{"formula": "bcc molybdenum (110) junction with an approximately 7 Å thick melt-quenched MoO2 film at the interface", "case": "energetically most favorable of 3 small supercell samples, bottom-to-top layer order, in-plane alignment with close-packed rows parallel", "xc": "PBEsol", "remark": "the same calculation in r2SCAN missed its lab check; a learned potential made the glass; the film has reacted with the leads", "W_sep (rigid) at the weakest rigid cut [J/m²]": 2.08, "relaxed W_sep at the weakest rigid cut [J/m²]": 1.07, "W_sep (rigid), lower Mo to MoO2 [J/m²]": 5.84, "rigid work of separation between the MoO2 and the upper Mo [J/m²]": 6.50}
{"formula": "the bcc Mo(110) / about 5 Å of melt-quenched TiN / bcc Mo(110) junction", "case": "mean of 3 small samples, listed from the bottom up, close-packed rows parallel", "xc": "r2SCAN", "remark": "this method missed its lab check; a learned potential made the glass; the film has reacted with the leads", "W_sep (rigid) at the weakest rigid cut [J/m²]": 4.97, "relaxed W_sep at the weakest rigid cut [J/m²]": 3.62}
{"formula": "fcc Ir(111) / ~10 Å melt-quenched TiN / fcc Ir(111) junction", "case": "lowest-energy of 3 small samples, listed bottom to top, close-packed rows parallel, both leads aligned", "xc": "RPBE", "remark": "the same calculation in r2SCAN missed its lab check; a learned potential made the glass; the film is partly ordered", "W_sep (rigid) at the weakest rigid cut [J/m²]": 3.33, "relaxed W_sep at the weakest rigid cut [J/m²]": 3.12, "W_sep (rigid), lower Ir to TiN [J/m²]": 3.70, "rigid work of separation between the TiN and the upper Ir [J/m²]": 4.31}
{"formula": "fcc Al(111) / ~10 Å melt-quenched TiN / fcc Al(111) junction", "case": "lowest-energy of 3 small samples, listed bottom to top, close-packed rows parallel, both leads aligned", "xc": "r2SCAN", "remark": "this method missed its lab check; a learned potential made the glass; the film has reacted with the leads", "W_sep (rigid) at the weakest rigid cut [J/m²]": 1.64, "relaxed W_sep at the weakest rigid cut [J/m²]": 1.61, "W_sep (rigid), lower Al to TiN [J/m²]": 7.30, "rigid work of separation between the TiN and the upper Al [J/m²]": 4.73}
{"formula": "C", "sg": "P63/mmc", "case": "cleavage on the (10-10) plane, graphitic structure, a cut that shares one atomic plane's atoms between the two sides", "xc": "rev-vdW-DF2 on rescaled r2SCAN+rVV10 geometries", "remark": "not checked against measurements; this cut was chosen for its relaxed work, and a flat one may break fewer bonds", "rigid W_sep (both faces together, unrelaxed) [J/m²]": 12.41, "critical cleavage stress σc (rigid blocks, estimated at the separation where the r2SCAN+rVV10 stress peaks) [GPa]": 106.5}
{"formula": "CsCl-type RhAl(110) / about 10 Å of melt-quenched TiN / CsCl-type RhAl(110) junction", "case": "energetically most favorable of 3 small supercell samples, bottom-to-top layer order, in-plane alignment with close-packed rows parallel", "xc": "RPBE", "remark": "the same calculation in r2SCAN missed its lab check; a learned potential made the glass", "W_sep (rigid) at the weakest rigid cut [J/m²]": 2.09, "relaxed W_sep at the weakest rigid cut [J/m²]": 1.67, "rigid work of separation (between the lower RhAl and the TiN) [J/m²]": 2.09, "rigid work of separation (between the TiN and the upper RhAl) [J/m²]": 2.67}
{"formula": "MnP-type NiSi(010) / about 5 Å of melt-quenched TaN / MnP-type NiSi(010) junction", "case": "energetically most favorable of 3 small supercell samples, bottom-to-top layer order, in-plane alignment with close-packed rows parallel", "xc": "r2SCAN", "remark": "this method missed its lab check; a learned potential made the glass; the film has reacted with the leads", "W_sep (rigid) at the weakest rigid cut [J/m²]": 3.49, "relaxed W_sep at the weakest rigid cut [J/m²]": 2.52, "rigid work of separation (between the lower NiSi and the TaN) [J/m²]": 3.64, "rigid work of separation (between the TaN and the upper NiSi) [J/m²]": 3.49}
{"formula": "Si3N4 (silicon nitride)", "sg": "P6_3/m", "case": "cleavage along the (10-11) plane, β-Si3N4-type structure, cut between atomic planes 0.26 Å apart, with N outermost on both sides", "xc": "r2SCAN", "remark": "not checked against measurements", "rigid W_sep (both faces together, unrelaxed) [J/m²]": 7.86, "critical cleavage stress σc for rigid separation [GPa]": 62.7, "separation δ at maximum traction [Å]": 0.45, "unrelaxed cleavage energy per broken bond [eV]": 4.48}
{"formula": "Bi (bismuth)", "sg": "R-3m", "case": "cleavage along the (01-12) plane, structure type A7, atomic plane spacing at the cut: 3.07 Å", "xc": "RPBE on rescaled r2SCAN geometries", "remark": "not checked against measurements", "rigid W_sep (both faces together, unrelaxed) [J/m²]": 0.667, "ideal cleavage strength (rigid separation, estimated at the opening where the r2SCAN stress peaks) [GPa]": 5.12}
{"formula": "CsCl-type NiAl(110) / about 10 Å of melt-quenched Ta3SiN2 / CsCl-type NiAl(110) junction", "case": "energetically most favorable of 3 small supercell samples, bottom-to-top layer order, in-plane alignment with close-packed rows parallel", "xc": "PBEsol", "remark": "the same calculation in r2SCAN missed its lab check; a learned potential made the glass", "W_sep (rigid) at the weakest rigid cut [J/m²]": 3.72, "relaxed W_sep at the weakest rigid cut [J/m²]": 2.95, "rigid work of separation (between the lower NiAl and the Ta3SiN2) [J/m²]": 3.87, "rigid work of separation (between the Ta3SiN2 and the upper NiAl) [J/m²]": 4.13}
{"formula": "TiAl3 (titanium trialuminide)", "sg": "I4/mmm", "case": "cleavage along the (110) plane, D022 structure, cut between atomic planes 1.35 Å apart, with Al outermost on one side and Ti and Al on the other", "xc": "r2SCAN+rVV10 on r2SCAN geometries", "remark": "not checked against measurements; r2SCAN probably overstates the clean faces' magnetism", "rigid W_sep (both faces together, unrelaxed) [J/m²]": 4.37, "ideal cleavage strength (rigid separation, estimated at the opening where the r2SCAN stress peaks) [GPa]": 26.5}
{"formula": "the bcc W(110) / about 10 Å of melt-quenched W2B / bcc W(110) junction", "case": "the lowest in energy of 3 small samples, listed from the bottom up, close-packed rows parallel", "xc": "r2SCAN", "remark": "this method missed its lab check; a learned potential made the glass; the film has reacted with the leads; it has moments that may be an artifact", "W_sep (rigid) at the weakest rigid cut [J/m²]": 6.28, "relaxed W_sep at the weakest rigid cut [J/m²]": 5.45, "W_sep (rigid), lower W to W2B [J/m²]": 6.29, "rigid work of separation between the W2B and the upper W [J/m²]": 6.86}